Calculated properties

## K2CdBr2F2 [#139]
HSE06 results
calculated band gap: 4.63 eV

## YSiCl5 [#12], (001) facet
r²SCAN+D4 results
ionization energy: 6.54 eV

## La2Rh5B4 [#69]
r2SCAN results
magnetic moment: 0.00 μB per atom

## KAcTe2 [#225], (111) facet, same orientation, cut at a different position
r²SCAN+rVV10 results
remark: may be polar
surface energy: 0.58 J/m²

## ScGaS2 [#166]
HSE06+D3 results
calculated least direct gap: 1.54 eV
density: 3.71 g/cm³
energy above competing phases: 131 meV/atom

## GaGeSe [#164]
r²SCAN+rVV10 results
density: 5.10 g/cm³
cohesive energy: 3.71 eV/atom

## RbLi5O3 [#123]
PBE results
magnetic moment: 0.00 μB per atom

## AlN: AlN with 1 C and 2 O added, and 2 N removed, structure aca7c9
r2SCAN results
energy from the start: -1.62 eV

## La2BiO2 [I4/mmm], (101) surface
r2SCAN results
surface energy: 0.76 J/m²

## F–Si–NH–Si–NH2 surface dimer under −1% strain
PBE results
strain and crowding energy: -0.03 eV per dimer
ionisation energy: 4.38 eV

## Ac3Au2Si2 [#12]
r2SCAN results
density: 9.53 g/cm³
energy above competing phases: 52 meV/atom
cohesive energy: 4.61 eV/atom
states at Fermi level: 0.67 per eV per atom

## NaCuNb2S4 [#166]
BEEF-vdW results
formation energy: -1.02 eV per atom

## MnBrCl [C2/m]
r²SCAN+rVV10 results
largest atomic moment: 4.44 μB
magnetisation: 0.00 T
lead of parallel spins over the best other order: -5 meV per magnetic atom

## W6Mo2ReGa [P4/nmm]
r2SCAN results
density: 16.50 g/cm³
energy above competing phases: 55 meV/atom
cohesive energy: 6.95 eV/atom
states at Fermi level: 0.47 per eV per atom

## BaYbSbH [P4/nmm]
HSE06 results
calculated least direct gap: 0.83 eV

## KMg2Pt [#63], (010) facet
r²SCAN+rVV10 results
work function: 1.95 eV